DFT results

Crystal  Case  Theory  Remark  Result
AlCl3* → AlCl2* + Cl* on Al/Ni-terminated NiAl(110) with 3.2 preadsorbed CH2CHCH2 per nm²  0.94 nm² of surface per periodic cell  harmonic transition-state theory on RPBE//rev-vdW-DF2  the surface itself rearranges; any barrier to entering the layer is left out; may be too fast, as any rise to the separated fragments isn't counted  log10 of the reaction probability per collision from the gas (300 °C, if the layer doesn't block it) -6.9
elementary step (CH3)2NNH2* → N(CH3)2* + NH2* over Mo(110) in the presence of 2.9 preadsorbed (CH3)3CN species per nm²  1.75 nm² of surface per periodic cell  harmonic transition-state theory on r2SCAN+rVV10//rev-vdW-DF2  the same calculation in rev-vdW-DF2 missed its lab check on clean surfaces' barriers; any barrier to entering the layer is left out; may be too fast, as any rise to the separated fragments isn't counted  log10 of the reaction probability per collision from the gas (300 °C, if the layer doesn't block it) -3.0
elementary step (CH3)3CNH2* ⟶ CH3C(CH2)(CH3)NH2* + H* on a Rh(111) surface precovered with hexafluoroacetylacetonate at 1.3 nm⁻²  1.57 nm² cell, hfac: hexafluoroacetylacetonate  harmonic transition-state theory on r2SCAN+rVV10//rev-vdW-DF2  the same calculation in rev-vdW-DF2 missed its lab check on clean surfaces' barriers; any barrier to entering the layer is left out; the slab's lower magnetic state isn't used; may be too fast, as any rise to the separated fragments isn't counted  log10 of the reaction probability per collision from the gas (300 °C, if the layer doesn't block it) 0.0
(CH3)3CNH2* → CH3C(CH2)(CH3)NH2* + H* on Ir(111) at a MeCp precoverage of 1.9 nm⁻²  1.61 nm² of surface per periodic cell  harmonic transition-state theory on RPBE//rev-vdW-DF2  any barrier to entering the layer is left out; may be too fast, as any rise to the separated fragments isn't counted  log10 of the reaction probability per collision from the gas (300 °C, if the layer doesn't block it) -16.5
reaction Ru(acac)2(CO)2* → Ru(acac)(CO)2* + acac* on Al-terminated RuAl(100) precovered with 1.9 CH3CH(CH2)CH3 per nm²  1.61 nm² cell, acac: acetylacetonate  harmonic transition-state theory on r2SCAN+rVV10//rev-vdW-DF2  the same calculation in rev-vdW-DF2 missed its lab check on clean surfaces' barriers; any barrier to entering the layer is left out; may be too fast, as any rise to the separated fragments isn't counted  log10 of the reaction probability per collision from the gas (300 °C, if the layer doesn't block it) 0.0
SiH3N(CH3)2* → SiH2N(CH3)2* + H* on NiSi2(111), Si-terminated, 5.2 CH2CHCH2 nm⁻² precoverage  1.15 nm² of surface per periodic cell  harmonic transition-state theory on rev-vdW-DF2  this method missed its lab check on clean surfaces' barriers; the layer has a lower arrangement that the search missed; the surface itself rearranges; the search may have missed a lower arrangement of the layer; the barrier may be too low, as DFT didn't follow the whole path; may be too fast, as any rise to the separated fragments isn't counted  log10 of the reaction probability per collision from the gas (300 °C, if the layer doesn't block it) -17.4
dissociation of adsorbed CH3OH into adsorbed CH2OH and H on CH2CHCHCH2-precovered Ru(0001) (2.0 CH2CHCHCH2 per nm²)  1.02 nm² of surface per periodic cell  harmonic transition-state theory on RPBE//rev-vdW-DF2  any barrier to entering the layer is left out  log10 of the reaction probability per collision from the gas (300 °C, if the layer doesn't block it) -12.6
splitting of surface-bound SiH2Cl2 into adsorbed SiH2Cl and one chlorine adatom on the silicon-terminated (10-12) face of TaSi2 precovered with 7.9 bromine atoms per square nanometer  1.53 nm² of surface per periodic cell  harmonic transition-state theory on RPBE//rev-vdW-DF2  the layer has a lower arrangement that the search missed; the surface itself rearranges; the layer rearranges into a higher form than its reference, and a lower one may exist; may include a further rebuilding of the surface; only an estimate, as no saddle converged  log10 of the reaction probability per collision from the gas (300 °C, if the layer doesn't block it) -36.9
SiHCl3* dissociation to SiCl3* + H* over Si-precovered, Si-terminated tetragonal WSi2(112) (14.5 adatoms/nm²)  1.24 nm² of surface per periodic cell  harmonic transition-state theory on optB88-vdW//rev-vdW-DF2  the same calculation in rev-vdW-DF2 missed its lab check on clean surfaces' barriers; the search may have missed a lower arrangement of the layer  log10 of the reaction probability per collision from the gas (300 °C) -3.3
reaction SiH3CH3* → SiH2CH3* + H* on Si-terminated PtSi(011) (axes b < a < c) precovered with 17.7 Pt per nm²  1.58 nm² of surface per periodic cell  harmonic transition-state theory on optB88-vdW//rev-vdW-DF2  the same calculation in rev-vdW-DF2 missed its lab check on clean surfaces' barriers; no saddle was found on the path  log10 of the reaction probability per collision from the gas (300 °C) 0.0
the reaction TaCl5* → TaCl4* + Cl* on Al-terminated Al3Ta(110) precovered with 17.2 H per nm²  1.4 nm² cell  harmonic transition-state theory on optB88-vdW//rev-vdW-DF2  the same calculation in rev-vdW-DF2 missed its lab check on clean surfaces' barriers; the surface itself rearranges; the search may have missed a lower arrangement of the layer; may include a further rebuilding of the surface; any barrier to entering the layer is left out; may be too fast, as any rise to the separated fragments isn't counted  log10 of the reaction probability per collision from the gas (300 °C, if the layer doesn't block it) 0.0
H2O* ⟶ OH* + H* on a 15.3 nm⁻² Si-precovered, Si-terminated IrSi(011) surface (b < a < c)  1.57 nm² of surface per periodic cell  harmonic transition-state theory on RPBE//rev-vdW-DF2  the layer is metastable  log10 of the reaction probability per collision from the gas (300 °C) -3.4